When VNiAs [P-62m, No. 189] is calculated with HSE06 (remark: doubtful: it includes the strain energy of another functional's geometry), the energy of formation is -0.48 eV/atom.
When KIn<sub>3</sub>As<sub>2</sub>Te<sub>2</sub> [P-4m2, No. 115] is calculated with PET-OMat-S (machine-learned potential), the lowest optical phonon at the zone centre (negative if imaginary) is 17.66 cm⁻¹.
When Cd2Hg3Zn3S8 [P3m1] is calculated with PET-MAD-S 1.6 (machine-learned potential) (remark: without LO-TO splitting), the top optical phonon is 337 cm-1.
When LuAP [R32, No. 155] is calculated with optB88-vdW (remark: doubtful: it includes the strain energy of another functional's geometry), the energy of formation is -3.47 eV/atom.
We ran HSE06 on Lu2S2Te [Immm] and found that its theoretical band gap is 2.54 eV.
When Mn<sub>2</sub>RuSi [F-43m, No. 216] is calculated with r²SCAN (remark: doubtful: the run may have ended in a false, metastable or unconverged electronic or spin state), the net moment is 1.91 μB/atom.
We ran PBEsol on V2MoCu [Fm-3m] (remark: doubtful) and found that its mean Fermi velocity is 2.304 10⁵ m/s.
When CsSe [P-6m2] is calculated with r²SCAN (remark: without LO-TO splitting), the top optical phonon is 251 cm-1.
When CuPd2In3 [P-3m1] is calculated with HSE06, the volume is 17.3 Å³/atom.
We ran HSE06 on Zr<sub>2</sub>ReRh [P4/mmm, No. 123] (on the lattice of Zr2FeRh) and found that its density of states within about 0.2 eV of the Fermi level is 0.233 states/eV per atom.
We ran PBEsol on SrMgAgSn<sub>2</sub> [I-4m2, No. 119] and found that its density of states within about 0.2 eV of the Fermi level is 0.222 states/eV per atom, its shear modulus (Hill average) is 25.00 GPa, its Young's modulus (Hill average) is 64.30 GPa, its elastic constant C11 is 81.56 GPa, its elastic constant C12 is 29.26 GPa and its elastic constant C13 is 33.71 GPa.
We ran GW (G0W0 from r2SCAN) on ilmenite-type ZnTiO3 [R-3] and found that its theoretical band gap is 4.98 eV. Measurements on ZnTiO3 (R-3) find a band gap of 3.1 eV.
We ran r²SCAN on MgLaCuP<sub>2</sub> [P3m1, No. 156] and found that its bulk modulus is 82 GPa.
When Ga<sub>3</sub>PSb<sub>2</sub> [P3m1, No. 156] (+3% shear strain between [0001] and [11-20]) is calculated with optB86b-vdW, the theoretical band gap is 0.00 eV.
We ran r²SCAN on Mo<sub>2</sub>CoP [Amm2, No. 38] and found that its density of states within about 0.2 eV of the Fermi level is 0.285 states/eV per atom, its mean Fermi velocity is 2.612 10⁵ m/s, its Drude plasma energy (mean over directions) is 2.009 eV and its resistivity times mean free path, ρλ (mean over directions) is 47.27 10⁻¹⁶ Ω m².
When GdCuOSe [P4/nmm, No. 129] (+2.25% uniaxial strain along [100], other dimensions held) is calculated with HSE06, the lowest optical phonon at the zone centre (negative if imaginary) is 45.82 cm⁻¹.